r²SCAN gives NaNO3 in R3m a crystal density of 2.400 g/cm³, a mean nearest-neighbour (NN) spacing of 1.499 Å, an a-axis length of 5.028 Å, a cell parameter along the c axis of 8.059 Å and a ⟨d_NN⟩ (Na site, 9-fold coordination) of 2.595 Å. When NaNO3 (R-3c) is measured, the density is 2.3 g/cm³ (298 K).